First-principles data

cobalt diphosphide (010) surface in P21/c, No. 14, 11.1 Å film; PW91 (remark: doubtful: it includes the strain energy of another functional's geometry); surface energy: 1.71 J/m2
AuGaTe2 in P3m1, (11-20) surface, 6.6 Å film; optB88-vdW (remark: doubtful: it includes the strain energy of another functional's geometry); surface energy: 0.16 J/m2
IrCuGe2 in Pnnm, (010) surface, 13.1 Å film; rSCAN (remark: doubtful: it includes the strain energy of another functional's geometry); surface energy: 1.22 J/m2
ordered W0.5Mo0.5 (010) surface in Cmmm, No. 65, 13.5 Å film; DFT (PBE); surface energy: 3.00 J/m2
IrPd2 (010) surface in Cmmm, No. 65, 5.8 Å film; DFT (PBEsol); surface energy: 2.73 J/m2
ordered PtGe0.5Si0.5 (010) surface in P21/m, No. 11, 7.3 Å film; DFT (PBE); surface energy: 1.22 J/m2
ordered Mg0.5Cd0.5Se (110) surface in I-42d, No. 122, 17.0 Å film; PBE+D3 (remark: doubtful: it includes the strain energy of another functional's geometry); surface energy: 0.55 J/m2
wurtzite AlP in P63mc, (10-10) surface, 16.7 Å film; rSCAN (remark: doubtful: it includes the strain energy of another functional's geometry); surface energy: 0.92 J/m2
CoFe (010) surface in Cmmm, No. 65, 4.0 Å film; SevenNet-l3i5 (machine-learned potential); surface energy: 2.36 J/m2
Hg2P3Cl (001) surface in C2/c, No. 15, 15.0 Å film; DFT (PBE) (remark: doubtful: it includes the strain energy of another functional's geometry); surface energy: 0.63 J/m2
Ga3P2As in Cmc21, (110) surface, 7.6 Å film; DFT (PBEsol); surface energy: 0.71 J/m2
BaFe2S4 (100) surface in I4/m, No. 87, 7.3 Å film; PET-OMat-S (machine-learned potential); surface energy: 0.16 J/m2
LiLaSb2 in P4/nmm, (100) surface, 6.5 Å film; DFT (PBEsol); surface energy: 1.00 J/m2
B1 zinc oxide (001) surface, 8.5 Å film; PBE+D3(BJ); surface energy: 0.99 J/m2
orthorhombic Sr2Si in Pnma, (010) surface, 7.7 Å film; DFT (PBEsol) (remark: doubtful: it includes the strain energy of another functional's geometry); surface energy: 0.68 J/m2
cupric oxide (101) surface in P42/mmc, No. 131, 10.3 Å film; DFT (r2SCAN) (remark: doubtful: it includes the strain energy of another functional's geometry); surface energy: 0.84 J/m2
RhPtAl2 in P4/mmm, (110) surface, 8.8 Å film; PET-OMAD-S (machine-learned potential); surface energy: 1.29 J/m2
ThRhGa (10-10) surface in P-62m, No. 189, 6.1 Å film; DFT (PBEsol); surface energy: 1.63 J/m2
K2Pb2PSb (11-20) surface in P3m1, No. 156, 6.7 Å film; DFT (LDA) (remark: doubtful: it includes the strain energy of another functional's geometry); surface energy: 0.41 J/m2
C54 titanium digermanide (010) surface, 8.5 Å film; DFT (PBEsol); surface energy: 1.55 J/m2
dicopper tin trisulfide (010) surface in Cc, No. 9, 11.4 Å film; PET-OMAD-S (machine-learned potential); surface energy: 0.45 J/m2
VNiSi in F-43m, (110) surface, 7.8 Å film; DFT (PBE); surface energy: 1.92 J/m2
Pb6S5Se (100) surface in C2/m, No. 12, 12.6 Å film; DFT (PBE) (remark: doubtful: it includes the strain energy of another functional's geometry); surface energy: 0.32 J/m2
thenardite (sodium sulfate) in Fddd, No. 70, (001) surface, 9.3 Å film; PET-OMat-S (machine-learned potential); surface energy: 0.32 J/m2
RuCuAl4 (100) surface in I422, No. 97, 5.9 Å film; DFT (PBEsol); surface energy: 1.87 J/m2
InGaAlAs3 in P3m1, (11-20) surface, 8.2 Å film; DFT (PBE) (remark: doubtful: it includes the strain energy of another functional's geometry); surface energy: 0.53 J/m2
ordered Mg0.75Zn0.25O (110) surface in P4/mmm, No. 123, 10.7 Å film; PBE+D3(BJ) (remark: doubtful: it includes the strain energy of another functional's geometry); surface energy: 1.41 J/m2
ordered PbSe0.5Te0.5 (11-20) surface in R-3m, No. 166, 9.0 Å film; DFT (PBE); surface energy: 0.23 J/m2
zinc-blende ZnSe in F-43m, (110) surface, 8.0 Å film; PET-OMAD-S (machine-learned potential); surface energy: 0.39 J/m2; vs experiment: surface energy 0.6 J/m² ((110) face, fracture energy, fracture experiments)
AuInTe2 (11-20) surface in P3m1, No. 156, 4.5 Å film; DFT (PBEsol); surface energy: 0.17 J/m2
MnCoPb (11-20) surface in P63/mmc, No. 194, 6.7 Å film; PET-OMat-S (machine-learned potential); surface energy: 0.84 J/m2
zinc-blende AlAs in F-43m, (110) surface, 10.1 Å film; DFT (PBE); surface energy: 0.71 J/m2